DFT results

crystal	symmetry	system	functional	remark	result	observed
ordered Mg3Sb1.5As0.5	#166	external pressure of 1 GPa	SevenNet-0 (machine-learned potential)	-	V/N 27.1 Å^3/atom	-
LaSb5O12	#166	(0001) in-plane biaxial strain of -2.4%	HSEsol	-	calculated lowest direct bandgap 4.757 eV	-
TiW4CN4	#156	-	WC	-	density of states within about 0.2 eV of the Fermi energy 0.508 states/eV per atom	-
ordered Ta0.5Nb0.5P	#25	[001], [010] shear strain component = +3.6%	GGA-PBEsol	-	density of states within about 0.2 eV of the Fermi energy 0.185 states/eV per atom; E_strain 13.07 meV per atom; σ_shear 7.454 GPa	-
MAX-phase GaMo2C	-	(0001) in-plane biaxial strain of -0.75%	WC	-	density of states within about 0.2 eV of the Fermi energy 0.560 states/eV per atom	-
In2RuFeO6	R3	on the lattice of Bi2RuFeO6	r²SCAN	doubtful: the average over energy may be far from the value at the Fermi level itself, and can even change the other way	density of states within about 0.2 eV of the Fermi energy 0.583 states/eV per atom; spin polarisation near the Fermi level 16.34 %	-
cubic BaTiO3	Pm-3m	-	PBE+U	-	conduction-band effective mass 0.67 mₑ	BaTiO3 (P4mm): electron mass 6.5 m_e
Hf3Ge2SiN8	#6	-	HSE06@PBE	-	calculated lowest direct bandgap 3.325 eV	-
indium gallium aluminum antimonide In2Ga2AlSb5	#44	-	GGA-PBE	-	V/N 32.5 Å^3/atom	-
CdZnS2	P-4m2	-	GGA-PBEsol	-	stiffness matrix element C33 92.76 GPa; stiffness matrix element C44 34.30 GPa; polycrystalline Poisson's ratio ν (Hill average) 0.344; polycrystalline P-wave velocity 4.718 km s⁻¹; speed of sound (shear waves, polycrystal) 2.302 km s⁻¹; θ_D^el 275.7 K	-
cubic TiPbO3	#221	-	GGA-PBE	-	B_0 173 GPa	TiPbO3 (tetragonal perovskite, P4mm): bulk modulus 82.4 GPa (298 K, Birch-Murnaghan fit with K0' fixed at 4, high-pressure X-ray diffraction)
PbSiCSn	#156	-	r²SCAN	doubtful: the average over energy may be far from the value at the Fermi level itself, and can even change the other way	density of states within about 0.2 eV of the Fermi energy 0.269 states/eV per atom	-